We ran B2GP-PLYP-D3(BJ)//ωB97X-D3(BJ) on the gas-phase EI fragmentation pathway SiHI₂ + e⁻ → SiHI + I⁺ + 2e⁻ (remark: not checked against measurements) and found that its thermochemical threshold energy at 0 K is 12.24 eV.
When the gas-phase dissociative electron attachment e⁻ + NbO(OMe)3 → Nb(OMe)3 + O⁻ is calculated with ωB97M-V//ωB97X-D3(BJ) (remark: not checked against measurements), the thermochemical threshold energy at 0 K is 6.03 eV.
When e + Ir(OAc)₃ → OAc + Ir(OAc)₂+ + 2e (dissociative ionization, gas phase) is calculated with PBE0-D3(BJ)//ωB97X-D3(BJ) (remark: not checked against measurements), the thermochemical threshold energy at 0 K is 11.11 eV.
We ran r2SCAN-D4//ωB97X-D3(BJ) on the gas-phase dissociative ionization e⁻ + MoO(OEt) → Mo(OEt)⁺ + O + 2 e⁻ (remark: not checked against measurements) and found that its thermochemical threshold energy at 0 K is 13.84 eV.